Simulation summary

Formula; Space group; System; Functional; Result
GaAl3N4; P3m1; at 15 GPa; DFT (r2SCAN); "lattice constant a 3.062 Å; lattice constant c 9.845 Å; ρ 4.293 g/cc; mean nearest-neighbor separation 1.859 Å; shortest Ga–neighbor distance in the first coordination shell 1.886 Å; distance from Ga to its farthest first-shell neighbor 1.927 Å"
TiTa2Mo3; Cmm2; -; DFT (r2SCAN); "lattice constant a 3.180 Å; unit-cell edge length b 4.594 Å; lattice constant c 13.59 Å; ρ 11.67 g/cc; mean nearest-neighbor separation 2.720 Å"